Relaxed structures from a DFT study of the solute Co on the (0001) surface of Ru (P63/mmc); unreconstructed, on the vicinal (01-19) surface with terraces 10.5 Å wide on average, between A and B steps in turn, one Co per 8.1 Å of step

They can include metastable forms, forms that only their symmetry keeps from distorting, and reference structures, such as a clean host or a free molecule. Many lattices were held, and may come from another functional.

A slab (1 Co and 137 Ru atoms, net moment 1.3 μB), relaxed in PBEsol with the first 69 atoms held:
138
Lattice="8.0601 0 0 4.0301 21.3647 0 0 0 24.2" pbc="T T F"
Ru 2.687 12.112 5.488
Ru 5.373 12.112 5.488
Ru 8.06 12.112 5.488
Ru 1.343 1.81 5.565
Ru 4.03 1.81 5.565
Ru 6.717 1.81 5.565
Ru 4.03 14.392 5.949
Ru 6.717 14.392 5.949
Ru 9.403 14.392 5.949
Ru 2.687 4.09 6.026
Ru 5.373 4.09 6.026
Ru 8.06 4.09 6.026
Ru 5.373 16.673 6.41
Ru 8.06 16.673 6.41
Ru 10.747 16.673 6.41
Ru 1.343 6.371 6.487
Ru 4.03 6.371 6.487
Ru 6.717 6.371 6.487
Ru 2.687 8.651 6.949
Ru 5.373 8.651 6.949
Ru 8.06 8.651 6.949
Ru 4.03 18.954 6.872
Ru 6.717 18.954 6.872
Ru 9.403 18.954 6.872
Ru 5.373 21.234 7.333
Ru 8.06 21.234 7.333
Ru 10.747 21.234 7.333
Ru 4.03 10.932 7.41
Ru 6.717 10.932 7.41
Ru 9.403 10.932 7.41
Ru 2.687 2.15 7.794
Ru 5.373 2.15 7.794
Ru 8.06 2.15 7.794
Ru 2.687 13.213 7.871
Ru 5.373 13.213 7.871
Ru 8.06 13.213 7.871
Ru 1.343 4.431 8.255
Ru 4.03 4.431 8.255
Ru 6.717 4.431 8.255
Ru 4.03 15.493 8.332
Ru 6.717 15.493 8.332
Ru 9.403 15.493 8.332
Ru 2.687 6.711 8.717
Ru 5.373 6.711 8.717
Ru 8.06 6.711 8.717
Ru 5.373 17.774 8.793
Ru 8.06 17.774 8.793
Ru 10.747 17.774 8.793
Ru 4.03 8.992 9.178
Ru 6.717 8.992 9.178
Ru 9.403 8.992 9.178
Ru 4.03 20.054 9.255
Ru 6.717 20.054 9.255
Ru 9.403 20.054 9.255
Ru 2.687 11.272 9.639
Ru 5.373 11.272 9.639
Ru 8.06 11.272 9.639
Ru 1.343 0.97 9.716
Ru 4.03 0.97 9.716
Ru 6.717 0.97 9.716
Ru 4.03 13.553 10.1
Ru 6.717 13.553 10.1
Ru 9.403 13.553 10.1
Ru 2.687 3.251 10.177
Ru 5.373 3.251 10.177
Ru 8.06 3.251 10.177
Ru 5.373 15.834 10.562
Ru 8.06 15.834 10.562
Ru 10.747 15.834 10.562
Ru 1.343 5.531 10.634
Ru 4.032 5.532 10.633
Ru 6.715 5.532 10.633
Ru 4.029 18.121 11.009
Ru 6.718 18.121 11.009
Ru 9.403 18.123 11.009
Ru 2.687 7.821 11.089
Ru 5.373 7.82 11.097
Ru 8.059 7.821 11.089
Ru 5.373 20.413 11.494
Ru 8.058 20.419 11.498
Ru 10.749 20.419 11.498
Ru 4.029 10.113 11.558
Ru 6.717 10.113 11.558
Ru 9.403 10.113 11.56
Ru 2.684 1.312 11.972
Ru 5.373 1.312 11.97
Ru 8.063 1.312 11.972
Ru 2.687 12.378 12.037
Ru 5.373 12.376 12.039
Ru 8.06 12.378 12.037
Ru 1.343 3.601 12.415
Ru 4.031 3.585 12.419
Ru 6.716 3.585 12.419
Ru 4.031 14.653 12.513
Ru 6.716 14.653 12.513
Ru 9.403 14.653 12.512
Ru 2.677 5.857 12.857
Ru 5.373 5.863 12.88
Ru 8.069 5.857 12.857
Ru 5.373 16.928 12.94
Ru 8.061 16.929 12.943
Ru 10.746 16.929 12.943
Ru 4.03 8.14 13.32
Ru 6.717 8.14 13.32
Ru 9.403 8.133 13.317
Ru 4.032 19.217 13.397
Ru 6.715 19.217 13.397
Ru 9.403 19.211 13.393
Ru 2.686 10.463 13.829
Ru 5.373 10.451 13.825
Ru 8.06 10.463 13.829
Ru 1.343 0.16 13.881
Ru 4.024 0.181 13.888
Ru 6.722 0.181 13.888
Ru 4.029 12.737 14.205
Ru 6.718 12.737 14.205
Ru 9.403 12.74 14.204
Ru 2.68 2.438 14.265
Ru 5.373 2.425 14.275
Ru 8.066 2.438 14.265
Ru 5.373 14.997 14.647
Ru 8.058 14.994 14.648
Ru 10.749 14.994 14.648
Co 1.343 4.707 14.653
Ru 4.031 4.703 14.715
Ru 6.716 4.703 14.715
Ru 2.692 6.983 15.146
Ru 8.055 6.983 15.146
Ru 4.029 17.309 15.096
Ru 6.718 17.309 15.096
Ru 9.403 17.311 15.097
Ru 5.373 7.009 15.162
Ru 5.373 19.462 15.501
Ru 8.061 19.468 15.495
Ru 10.746 19.468 15.495
Ru 4.019 9.151 15.585
Ru 6.728 9.151 15.585
Ru 9.403 9.151 15.578

A slab (1 Co and 137 Ru atoms, net moment 0.8 μB), relaxed in PBEsol with the first 69 atoms held:
138
Lattice="8.0601 0 0 4.0301 21.3647 0 0 0 24.2" pbc="T T F"
Ru 2.687 12.112 5.488
Ru 5.373 12.112 5.488
Ru 8.06 12.112 5.488
Ru 1.343 1.81 5.565
Ru 4.03 1.81 5.565
Ru 6.717 1.81 5.565
Ru 4.03 14.392 5.949
Ru 6.717 14.392 5.949
Ru 9.403 14.392 5.949
Ru 2.687 4.09 6.026
Ru 5.373 4.09 6.026
Ru 8.06 4.09 6.026
Ru 5.373 16.673 6.41
Ru 8.06 16.673 6.41
Ru 10.747 16.673 6.41
Ru 1.343 6.371 6.487
Ru 4.03 6.371 6.487
Ru 6.717 6.371 6.487
Ru 2.687 8.651 6.949
Ru 5.373 8.651 6.949
Ru 8.06 8.651 6.949
Ru 4.03 18.954 6.872
Ru 6.717 18.954 6.872
Ru 9.403 18.954 6.872
Ru 5.373 21.234 7.333
Ru 8.06 21.234 7.333
Ru 10.747 21.234 7.333
Ru 4.03 10.932 7.41
Ru 6.717 10.932 7.41
Ru 9.403 10.932 7.41
Ru 2.687 2.15 7.794
Ru 5.373 2.15 7.794
Ru 8.06 2.15 7.794
Ru 2.687 13.213 7.871
Ru 5.373 13.213 7.871
Ru 8.06 13.213 7.871
Ru 1.343 4.431 8.255
Ru 4.03 4.431 8.255
Ru 6.717 4.431 8.255
Ru 4.03 15.493 8.332
Ru 6.717 15.493 8.332
Ru 9.403 15.493 8.332
Ru 2.687 6.711 8.717
Ru 5.373 6.711 8.717
Ru 8.06 6.711 8.717
Ru 5.373 17.774 8.793
Ru 8.06 17.774 8.793
Ru 10.747 17.774 8.793
Ru 4.03 8.992 9.178
Ru 6.717 8.992 9.178
Ru 9.403 8.992 9.178
Ru 4.03 20.054 9.255
Ru 6.717 20.054 9.255
Ru 9.403 20.054 9.255
Ru 2.687 11.272 9.639
Ru 5.373 11.272 9.639
Ru 8.06 11.272 9.639
Ru 1.343 0.97 9.716
Ru 4.03 0.97 9.716
Ru 6.717 0.97 9.716
Ru 4.03 13.553 10.1
Ru 6.717 13.553 10.1
Ru 9.403 13.553 10.1
Ru 2.687 3.251 10.177
Ru 5.373 3.251 10.177
Ru 8.06 3.251 10.177
Ru 5.373 15.834 10.562
Ru 8.06 15.834 10.562
Ru 10.747 15.834 10.562
Ru 1.343 5.531 10.636
Ru 4.031 5.531 10.636
Ru 6.717 5.534 10.64
Ru 4.031 18.12 11.011
Ru 6.717 18.12 11.012
Ru 9.403 18.12 11.011
Ru 2.687 7.82 11.087
Ru 5.375 7.823 11.088
Ru 8.058 7.823 11.088
Ru 5.375 20.416 11.495
Ru 8.058 20.416 11.495
Ru 10.747 20.413 11.497
Ru 4.024 10.119 11.552
Ru 6.717 10.112 11.554
Ru 9.41 10.119 11.552
Ru 2.687 1.314 11.969
Ru 5.374 1.314 11.969
Ru 8.06 1.314 11.969
Ru 2.687 12.355 12.04
Ru 5.377 12.376 12.032
Ru 8.057 12.376 12.032
Ru 1.342 3.59 12.427
Ru 4.031 3.59 12.427
Ru 6.717 3.59 12.43
Ru 4.028 14.646 12.515
Ru 6.717 14.645 12.512
Ru 9.405 14.646 12.515
Ru 2.687 5.869 12.871
Ru 5.372 5.878 12.879
Ru 8.062 5.878 12.879
Ru 5.373 16.916 12.944
Ru 8.06 16.916 12.944
Ru 10.747 16.925 12.941
Ru 6.717 8.149 13.319
Ru 4.027 8.154 13.303
Ru 9.406 8.154 13.303
Ru 4.032 19.209 13.396
Ru 6.717 19.214 13.399
Ru 9.401 19.209 13.396
Co 2.687 10.441 13.744
Ru 5.364 10.471 13.82
Ru 8.07 10.471 13.82
Ru 1.344 0.161 13.88
Ru 4.03 0.161 13.88
Ru 6.717 0.156 13.885
Ru 4.019 12.717 14.197
Ru 6.717 12.733 14.206
Ru 9.414 12.717 14.197
Ru 2.687 2.435 14.271
Ru 5.376 2.432 14.274
Ru 8.058 2.432 14.274
Ru 5.364 14.969 14.645
Ru 8.07 14.969 14.645
Ru 1.344 4.703 14.724
Ru 4.029 4.703 14.724
Ru 6.717 4.703 14.724
Ru 10.747 14.996 14.652
Ru 2.687 7.013 15.141
Ru 4.03 17.295 15.094
Ru 6.717 17.312 15.095
Ru 9.404 17.295 15.094
Ru 5.363 7.041 15.165
Ru 8.071 7.041 15.165
Ru 4.011 9.211 15.536
Ru 9.422 9.211 15.536
Ru 5.372 19.455 15.5
Ru 8.062 19.455 15.5
Ru 10.747 19.459 15.496
Ru 6.717 9.182 15.581

A slab (1 Co and 137 Ru atoms, net moment 1.3 μB), relaxed in PBEsol with the first 69 atoms held:
138
Lattice="8.0601 0 0 4.0301 21.3647 0 0 0 24.2" pbc="T T F"
Ru 2.687 12.112 5.488
Ru 5.373 12.112 5.488
Ru 8.06 12.112 5.488
Ru 1.343 1.81 5.565
Ru 4.03 1.81 5.565
Ru 6.717 1.81 5.565
Ru 4.03 14.392 5.949
Ru 6.717 14.392 5.949
Ru 9.403 14.392 5.949
Ru 2.687 4.09 6.026
Ru 5.373 4.09 6.026
Ru 8.06 4.09 6.026
Ru 5.373 16.673 6.41
Ru 8.06 16.673 6.41
Ru 10.747 16.673 6.41
Ru 1.343 6.371 6.487
Ru 4.03 6.371 6.487
Ru 6.717 6.371 6.487
Ru 2.687 8.651 6.949
Ru 5.373 8.651 6.949
Ru 8.06 8.651 6.949
Ru 4.03 18.954 6.872
Ru 6.717 18.954 6.872
Ru 9.403 18.954 6.872
Ru 5.373 21.234 7.333
Ru 8.06 21.234 7.333
Ru 10.747 21.234 7.333
Ru 4.03 10.932 7.41
Ru 6.717 10.932 7.41
Ru 9.403 10.932 7.41
Ru 2.687 2.15 7.794
Ru 5.373 2.15 7.794
Ru 8.06 2.15 7.794
Ru 2.687 13.213 7.871
Ru 5.373 13.213 7.871
Ru 8.06 13.213 7.871
Ru 1.343 4.431 8.255
Ru 4.03 4.431 8.255
Ru 6.717 4.431 8.255
Ru 4.03 15.493 8.332
Ru 6.717 15.493 8.332
Ru 9.403 15.493 8.332
Ru 2.687 6.711 8.717
Ru 5.373 6.711 8.717
Ru 8.06 6.711 8.717
Ru 5.373 17.774 8.793
Ru 8.06 17.774 8.793
Ru 10.747 17.774 8.793
Ru 4.03 8.992 9.178
Ru 6.717 8.992 9.178
Ru 9.403 8.992 9.178
Ru 4.03 20.054 9.255
Ru 6.717 20.054 9.255
Ru 9.403 20.054 9.255
Ru 2.687 11.272 9.639
Ru 5.373 11.272 9.639
Ru 8.06 11.272 9.639
Ru 1.343 0.97 9.716
Ru 4.03 0.97 9.716
Ru 6.717 0.97 9.716
Ru 4.03 13.553 10.1
Ru 6.717 13.553 10.1
Ru 9.403 13.553 10.1
Ru 2.687 3.251 10.177
Ru 5.373 3.251 10.177
Ru 8.06 3.251 10.177
Ru 5.373 15.834 10.562
Ru 8.06 15.834 10.562
Ru 10.747 15.834 10.562
Ru 1.343 5.531 10.638
Ru 4.029 5.53 10.636
Ru 6.718 5.53 10.636
Ru 4.029 18.12 11.009
Ru 6.717 18.12 11.009
Ru 9.403 18.12 11.01
Ru 2.685 7.819 11.09
Ru 5.373 7.822 11.091
Ru 8.062 7.819 11.09
Ru 5.373 20.415 11.496
Ru 8.058 20.414 11.495
Ru 10.749 20.414 11.495
Ru 4.033 10.116 11.56
Ru 6.714 10.116 11.56
Ru 9.403 10.119 11.564
Ru 2.686 1.312 11.967
Ru 5.373 1.312 11.966
Ru 8.061 1.312 11.967
Ru 2.687 12.38 12.038
Ru 5.373 12.375 12.045
Ru 8.06 12.38 12.038
Ru 1.343 3.583 12.424
Ru 4.029 3.587 12.428
Ru 6.718 3.587 12.428
Ru 4.031 14.654 12.513
Ru 6.715 14.654 12.513
Ru 9.403 14.652 12.514
Ru 2.686 5.862 12.877
Ru 5.373 5.87 12.873
Ru 8.061 5.862 12.877
Ru 5.373 16.927 12.94
Ru 8.06 16.927 12.942
Ru 10.747 16.927 12.942
Ru 4.026 8.136 13.307
Ru 6.721 8.136 13.307
Ru 9.403 8.156 13.304
Ru 4.031 19.213 13.397
Ru 6.716 19.213 13.397
Ru 9.403 19.211 13.393
Ru 2.675 10.464 13.82
Ru 5.373 10.465 13.834
Ru 8.072 10.464 13.82
Ru 1.343 0.16 13.881
Ru 4.03 0.165 13.882
Ru 6.717 0.165 13.882
Ru 4.03 12.741 14.209
Ru 6.717 12.741 14.209
Ru 9.403 12.736 14.203
Ru 2.688 2.428 14.274
Ru 5.373 2.418 14.269
Ru 8.059 2.428 14.274
Ru 5.373 14.994 14.648
Ru 8.059 14.996 14.65
Ru 10.748 14.996 14.65
Ru 1.343 4.693 14.724
Ru 4.023 4.71 14.726
Ru 6.724 4.71 14.726
Ru 4.029 17.307 15.096
Ru 6.718 17.307 15.096
Ru 9.403 17.309 15.097
Ru 2.678 7.002 15.155
Ru 5.373 7.012 15.157
Ru 8.068 7.002 15.155
Co 9.403 9.155 15.501
Ru 5.373 19.461 15.5
Ru 8.06 19.464 15.496
Ru 10.747 19.464 15.496
Ru 4.015 9.165 15.563
Ru 6.732 9.165 15.563

A slab (1 Co and 138 Ru atoms, net moment 1.7 μB), relaxed in PBEsol with the first 69 atoms held:
139
Lattice="8.0601 0 0 4.0301 21.3647 0 0 0 24.2" pbc="T T F"
Ru 2.687 12.112 5.488
Ru 5.373 12.112 5.488
Ru 8.06 12.112 5.488
Ru 1.343 1.81 5.565
Ru 4.03 1.81 5.565
Ru 6.717 1.81 5.565
Ru 4.03 14.392 5.949
Ru 6.717 14.392 5.949
Ru 9.403 14.392 5.949
Ru 2.687 4.09 6.026
Ru 5.373 4.09 6.026
Ru 8.06 4.09 6.026
Ru 5.373 16.673 6.41
Ru 8.06 16.673 6.41
Ru 10.747 16.673 6.41
Ru 1.343 6.371 6.487
Ru 4.03 6.371 6.487
Ru 6.717 6.371 6.487
Ru 2.687 8.651 6.949
Ru 5.373 8.651 6.949
Ru 8.06 8.651 6.949
Ru 4.03 18.954 6.872
Ru 6.717 18.954 6.872
Ru 9.403 18.954 6.872
Ru 5.373 21.234 7.333
Ru 8.06 21.234 7.333
Ru 10.747 21.234 7.333
Ru 4.03 10.932 7.41
Ru 6.717 10.932 7.41
Ru 9.403 10.932 7.41
Ru 2.687 2.15 7.794
Ru 5.373 2.15 7.794
Ru 8.06 2.15 7.794
Ru 2.687 13.213 7.871
Ru 5.373 13.213 7.871
Ru 8.06 13.213 7.871
Ru 1.343 4.431 8.255
Ru 4.03 4.431 8.255
Ru 6.717 4.431 8.255
Ru 4.03 15.493 8.332
Ru 6.717 15.493 8.332
Ru 9.403 15.493 8.332
Ru 2.687 6.711 8.717
Ru 5.373 6.711 8.717
Ru 8.06 6.711 8.717
Ru 5.373 17.774 8.793
Ru 8.06 17.774 8.793
Ru 10.747 17.774 8.793
Ru 4.03 8.992 9.178
Ru 6.717 8.992 9.178
Ru 9.403 8.992 9.178
Ru 4.03 20.054 9.255
Ru 6.717 20.054 9.255
Ru 9.403 20.054 9.255
Ru 2.687 11.272 9.639
Ru 5.373 11.272 9.639
Ru 8.06 11.272 9.639
Ru 1.343 0.97 9.716
Ru 4.03 0.97 9.716
Ru 6.717 0.97 9.716
Ru 4.03 13.553 10.1
Ru 6.717 13.553 10.1
Ru 9.403 13.553 10.1
Ru 2.687 3.251 10.177
Ru 5.373 3.251 10.177
Ru 8.06 3.251 10.177
Ru 5.373 15.834 10.562
Ru 8.06 15.834 10.562
Ru 10.747 15.834 10.562
Ru 1.342 5.531 10.638
Ru 4.03 5.531 10.638
Ru 6.718 5.531 10.638
Ru 4.03 18.12 11.009
Ru 6.717 18.121 11.011
Ru 9.403 18.121 11.011
Ru 2.687 7.818 11.094
Ru 5.373 7.818 11.094
Ru 8.06 7.817 11.092
Ru 6.704 10.108 11.549
Ru 9.416 10.108 11.549
Ru 5.373 20.413 11.496
Ru 8.06 20.416 11.495
Ru 10.747 20.413 11.496
Ru 4.03 10.11 11.558
Ru 2.685 1.313 11.969
Ru 5.375 1.313 11.969
Ru 8.06 1.312 11.966
Ru 2.687 12.382 12.032
Ru 5.373 12.382 12.032
Ru 8.06 12.387 12.038
Ru 1.341 3.587 12.429
Ru 4.03 3.587 12.428
Ru 6.719 3.587 12.429
Ru 4.03 14.652 12.507
Ru 6.72 14.653 12.511
Ru 9.4 14.653 12.511
Ru 2.687 5.86 12.878
Ru 5.373 5.86 12.878
Ru 8.06 5.874 12.884
Ru 5.372 16.928 12.945
Ru 8.06 16.929 12.947
Ru 10.748 16.928 12.945
Ru 4.03 8.131 13.322
Ru 6.714 8.145 13.321
Ru 9.406 8.145 13.321
Ru 4.03 19.213 13.397
Ru 6.719 19.211 13.397
Ru 9.402 19.211 13.397
Ru 8.06 10.412 13.741
Ru 2.699 10.464 13.814
Ru 5.361 10.464 13.814
Ru 1.342 0.162 13.882
Ru 4.03 0.166 13.882
Ru 6.718 0.162 13.882
Ru 4.03 12.742 14.204
Ru 6.678 12.743 14.249
Ru 9.442 12.743 14.249
Ru 2.686 2.427 14.273
Ru 5.374 2.427 14.273
Ru 8.06 2.427 14.275
Ru 5.375 14.986 14.648
Ru 10.745 14.986 14.648
Ru 1.339 4.698 14.728
Ru 4.03 4.7 14.729
Ru 6.721 4.698 14.728
Ru 8.06 15.001 14.661
Ru 4.03 17.319 15.1
Ru 6.716 17.305 15.098
Ru 9.404 17.305 15.098
Ru 2.687 7.002 15.165
Ru 5.373 7.002 15.165
Ru 8.06 7.03 15.172
Ru 5.376 19.466 15.5
Ru 8.06 19.462 15.501
Ru 10.744 19.466 15.5
Ru 4.03 9.167 15.577
Ru 6.722 9.226 15.586
Ru 9.398 9.226 15.586
Co 8.06 11.488 15.838

A slab (1 Co and 137 Ru atoms, net moment 1.1 μB), relaxed in PBEsol with the first 69 atoms held:
138
Lattice="8.0601 0 0 4.0301 21.3647 0 0 0 24.2" pbc="T T F"
Ru 2.687 12.112 5.488
Ru 5.373 12.112 5.488
Ru 8.06 12.112 5.488
Ru 1.343 1.81 5.565
Ru 4.03 1.81 5.565
Ru 6.717 1.81 5.565
Ru 4.03 14.392 5.949
Ru 6.717 14.392 5.949
Ru 9.403 14.392 5.949
Ru 2.687 4.09 6.026
Ru 5.373 4.09 6.026
Ru 8.06 4.09 6.026
Ru 5.373 16.673 6.41
Ru 8.06 16.673 6.41
Ru 10.747 16.673 6.41
Ru 1.343 6.371 6.487
Ru 4.03 6.371 6.487
Ru 6.717 6.371 6.487
Ru 2.687 8.651 6.949
Ru 5.373 8.651 6.949
Ru 8.06 8.651 6.949
Ru 4.03 18.954 6.872
Ru 6.717 18.954 6.872
Ru 9.403 18.954 6.872
Ru 5.373 21.234 7.333
Ru 8.06 21.234 7.333
Ru 10.747 21.234 7.333
Ru 4.03 10.932 7.41
Ru 6.717 10.932 7.41
Ru 9.403 10.932 7.41
Ru 2.687 2.15 7.794
Ru 5.373 2.15 7.794
Ru 8.06 2.15 7.794
Ru 2.687 13.213 7.871
Ru 5.373 13.213 7.871
Ru 8.06 13.213 7.871
Ru 1.343 4.431 8.255
Ru 4.03 4.431 8.255
Ru 6.717 4.431 8.255
Ru 4.03 15.493 8.332
Ru 6.717 15.493 8.332
Ru 9.403 15.493 8.332
Ru 2.687 6.711 8.717
Ru 5.373 6.711 8.717
Ru 8.06 6.711 8.717
Ru 5.373 17.774 8.793
Ru 8.06 17.774 8.793
Ru 10.747 17.774 8.793
Ru 4.03 8.992 9.178
Ru 6.717 8.992 9.178
Ru 9.403 8.992 9.178
Ru 4.03 20.054 9.255
Ru 6.717 20.054 9.255
Ru 9.403 20.054 9.255
Ru 2.687 11.272 9.639
Ru 5.373 11.272 9.639
Ru 8.06 11.272 9.639
Ru 1.343 0.97 9.716
Ru 4.03 0.97 9.716
Ru 6.717 0.97 9.716
Ru 4.03 13.553 10.1
Ru 6.717 13.553 10.1
Ru 9.403 13.553 10.1
Ru 2.687 3.251 10.177
Ru 5.373 3.251 10.177
Ru 8.06 3.251 10.177
Ru 5.373 15.834 10.562
Ru 8.06 15.834 10.562
Ru 10.747 15.834 10.562
Ru 1.343 5.528 10.637
Ru 4.031 5.53 10.637
Ru 6.716 5.53 10.637
Ru 4.03 18.121 11.01
Ru 6.717 18.121 11.01
Ru 9.403 18.119 11.009
Ru 2.686 7.82 11.093
Ru 5.373 7.821 11.092
Ru 8.061 7.82 11.093
Ru 5.373 20.418 11.473
Ru 8.059 20.412 11.491
Ru 10.748 20.412 11.491
Ru 4.029 10.114 11.559
Ru 6.717 10.114 11.559
Ru 9.403 10.117 11.559
Ru 2.675 1.3 11.962
Ru 5.373 1.305 11.975
Ru 8.072 1.3 11.962
Ru 2.686 12.382 12.038
Ru 5.373 12.381 12.035
Ru 8.061 12.382 12.038
Ru 1.343 3.585 12.426
Ru 4.026 3.58 12.427
Ru 6.72 3.58 12.427
Ru 4.031 14.657 12.513
Ru 6.716 14.657 12.513
Ru 9.403 14.657 12.515
Ru 2.685 5.86 12.875
Ru 5.373 5.857 12.878
Ru 8.061 5.86 12.875
Ru 5.373 16.933 12.941
Ru 8.06 16.936 12.944
Ru 10.747 16.936 12.944
Ru 4.031 8.137 13.32
Ru 6.716 8.137 13.32
Ru 9.403 8.138 13.322
Ru 4.042 19.239 13.396
Ru 6.705 19.239 13.396
Ru 9.403 19.216 13.39
Co 1.343 0.117 13.791
Ru 2.685 10.466 13.825
Ru 5.373 10.465 13.824
Ru 8.061 10.466 13.825
Ru 4.01 0.172 13.881
Ru 6.737 0.172 13.881
Ru 4.031 12.742 14.204
Ru 6.716 12.742 14.204
Ru 9.403 12.743 14.206
Ru 2.698 2.41 14.262
Ru 5.373 2.426 14.276
Ru 8.048 2.41 14.262
Ru 5.373 14.999 14.646
Ru 8.058 15.003 14.648
Ru 10.749 15.003 14.648
Ru 1.343 4.699 14.731
Ru 4.02 4.665 14.719
Ru 6.726 4.665 14.719
Ru 4.036 17.326 15.094
Ru 6.711 17.326 15.094
Ru 9.403 17.316 15.098
Ru 2.685 7.001 15.159
Ru 5.373 7.017 15.161
Ru 8.061 7.001 15.159
Ru 5.373 19.484 15.487
Ru 8.065 19.469 15.492
Ru 10.741 19.469 15.492
Ru 4.029 9.163 15.581
Ru 6.717 9.163 15.581
Ru 9.403 9.166 15.581

A slab (1 Co and 137 Ru atoms, net moment 1.4 μB), relaxed in PBEsol with the first 69 atoms held:
138
Lattice="8.0601 0 0 4.0301 21.3647 0 0 0 24.2" pbc="T T F"
Ru 2.687 12.112 5.488
Ru 5.373 12.112 5.488
Ru 8.06 12.112 5.488
Ru 1.343 1.81 5.565
Ru 4.03 1.81 5.565
Ru 6.717 1.81 5.565
Ru 4.03 14.392 5.949
Ru 6.717 14.392 5.949
Ru 9.403 14.392 5.949
Ru 2.687 4.09 6.026
Ru 5.373 4.09 6.026
Ru 8.06 4.09 6.026
Ru 5.373 16.673 6.41
Ru 8.06 16.673 6.41
Ru 10.747 16.673 6.41
Ru 1.343 6.371 6.487
Ru 4.03 6.371 6.487
Ru 6.717 6.371 6.487
Ru 2.687 8.651 6.949
Ru 5.373 8.651 6.949
Ru 8.06 8.651 6.949
Ru 4.03 18.954 6.872
Ru 6.717 18.954 6.872
Ru 9.403 18.954 6.872
Ru 5.373 21.234 7.333
Ru 8.06 21.234 7.333
Ru 10.747 21.234 7.333
Ru 4.03 10.932 7.41
Ru 6.717 10.932 7.41
Ru 9.403 10.932 7.41
Ru 2.687 2.15 7.794
Ru 5.373 2.15 7.794
Ru 8.06 2.15 7.794
Ru 2.687 13.213 7.871
Ru 5.373 13.213 7.871
Ru 8.06 13.213 7.871
Ru 1.343 4.431 8.255
Ru 4.03 4.431 8.255
Ru 6.717 4.431 8.255
Ru 4.03 15.493 8.332
Ru 6.717 15.493 8.332
Ru 9.403 15.493 8.332
Ru 2.687 6.711 8.717
Ru 5.373 6.711 8.717
Ru 8.06 6.711 8.717
Ru 5.373 17.774 8.793
Ru 8.06 17.774 8.793
Ru 10.747 17.774 8.793
Ru 4.03 8.992 9.178
Ru 6.717 8.992 9.178
Ru 9.403 8.992 9.178
Ru 4.03 20.054 9.255
Ru 6.717 20.054 9.255
Ru 9.403 20.054 9.255
Ru 2.687 11.272 9.639
Ru 5.373 11.272 9.639
Ru 8.06 11.272 9.639
Ru 1.343 0.97 9.716
Ru 4.03 0.97 9.716
Ru 6.717 0.97 9.716
Ru 4.03 13.553 10.1
Ru 6.717 13.553 10.1
Ru 9.403 13.553 10.1
Ru 2.687 3.251 10.177
Ru 5.373 3.251 10.177
Ru 8.06 3.251 10.177
Ru 5.373 15.834 10.562
Ru 8.06 15.834 10.562
Ru 10.747 15.834 10.562
Ru 1.343 5.531 10.637
Ru 4.03 5.531 10.637
Ru 6.717 5.53 10.638
Ru 4.029 18.12 11.007
Ru 6.717 18.121 11.014
Ru 9.404 18.12 11.007
Ru 2.687 7.82 11.093
Ru 5.373 7.822 11.092
Ru 8.06 7.822 11.092
Ru 5.378 20.416 11.49
Ru 8.056 20.416 11.49
Ru 10.747 20.415 11.497
Ru 4.029 10.115 11.559
Ru 6.717 10.116 11.557
Ru 9.404 10.115 11.559
Ru 2.687 1.31 11.967
Ru 5.373 1.312 11.969
Ru 8.06 1.312 11.969
Ru 2.687 12.382 12.036
Ru 5.373 12.379 12.038
Ru 8.061 12.379 12.038
Ru 1.342 3.587 12.425
Ru 4.031 3.587 12.425
Ru 6.717 3.585 12.429
Ru 4.031 14.653 12.512
Ru 6.717 14.657 12.514
Ru 9.403 14.653 12.512
Ru 2.687 5.864 12.875
Ru 5.374 5.865 12.875
Ru 8.059 5.865 12.875
Ru 5.373 16.924 12.943
Ru 8.06 16.924 12.943
Ru 10.747 16.927 12.934
Ru 4.03 8.139 13.32
Ru 6.717 8.141 13.319
Ru 9.403 8.139 13.32
Ru 4.02 19.224 13.385
Ru 6.717 19.214 13.396
Ru 9.414 19.224 13.385
Ru 2.687 10.465 13.822
Ru 5.372 10.469 13.826
Ru 8.061 10.469 13.826
Ru 6.717 0.145 13.874
Ru 1.343 0.159 13.878
Ru 4.031 0.159 13.878
Ru 4.028 12.739 14.205
Ru 6.717 12.727 14.201
Ru 9.406 12.739 14.205
Ru 2.687 2.431 14.27
Ru 5.37 2.43 14.274
Ru 8.063 2.43 14.274
Ru 1.342 4.692 14.725
Ru 4.032 4.692 14.725
Ru 6.717 4.689 14.727
Ru 5.369 15.01 14.651
Ru 8.065 15.01 14.651
Ru 10.747 14.991 14.65
Ru 4.035 17.302 15.087
Ru 6.717 17.313 15.093
Ru 9.398 17.302 15.087
Ru 2.687 7.011 15.162
Ru 5.373 7.012 15.161
Ru 8.061 7.012 15.161
Co 10.747 19.406 15.415
Ru 5.357 19.453 15.486
Ru 8.076 19.453 15.486
Ru 4.031 9.169 15.582
Ru 6.717 9.171 15.581
Ru 9.403 9.169 15.582
